First-principles data

| compound | case | theory | d_min(C–Ru), adsorbate C to surface Ru [Å] | maximum C–C bond distance in the adsorbate [Å] | length of the longest Ru-C bond within the adsorbed species [Å] | C-H bond length of the adsorbed species [Å] |
|---|---|---|---|---|---|---|
| Ru(EtCp)2 adsorbed on Ru(0001) precovered with 7.5 O per nm² | 1.59 nm² cell | rev-vdW-DF2 | 2.35 | 1.53 | 2.23 | 1.14 |